Calculated properties

Formula	Symmetry	Theory	Distance to the next valence band [eV]
C16H19NO4	P2_1	r²SCAN+rVV10	0.00
hilgardite-type Ca2B5O9Br	-	r²SCAN	0.00